Simulation summary

Calculations on a single HF molecule interacting with a perfect freestanding hexagonal SiO₂ bilayer (transition-state structure for through-plane transport) with r2SCAN+rVV10 yield a pore expansion (mean in-plane displacement of the nearest atoms away from the guest) of -0.04 Å, a maximum atomic displacement in the sheet of 0.13 Å, a deformation energy E_def of the sheet of 0.11 eV and a total spin magnetic moment of 0.00 μB.

Calculations on one HF molecule on freestanding N-doped porous graphene (pore of one missing six-atom ring, 6 substitutional N atoms at the rim) (transition-state structure for through-plane transport) with r2SCAN+rVV10 yield a pore expansion (mean in-plane displacement of the nearest atoms away from the guest) of 0.00 Å, a maximum atomic displacement in the sheet of 0.01 Å, a deformation energy E_def of the sheet of 0.00 eV and a total spin magnetic moment of 0.00 μB.